{"formula": "CoIrTiGe", "sg": "#119", "case": "(100) facet, 7.7 Å slab", "xc": "DFT (PBEsol)", "calculated band gap [eV]": 0.00}
{"formula": "KRhF6", "sg": "R-3", "xc": "HSE06 hybrid DFT", "calculated band gap [eV]": 1.94}
{"formula": "Zr8NO2", "case": "(10-10)-oriented slab, thickness t ≈ 12 Å (ordered-cell indices), C substitution at the outermost O sites", "xc": "HSE06 hybrid DFT", "calculated band gap [eV]": 0.00}
{"formula": "NiCu3Co4P4", "sg": "#121", "xc": "DFT (PBEsol)", "calculated band gap [eV]": 0.00}